## BaHfAs2 (C2/m)
DFT-r2SCAN results
bulk elastic modulus: 69 GPa

## Pt$_{4}$Ni$_{5}$ (C2/m), (110) face, 6.7 Å film
DFT-PBEsol results
γ$_{surf}$: 2.6 J/m²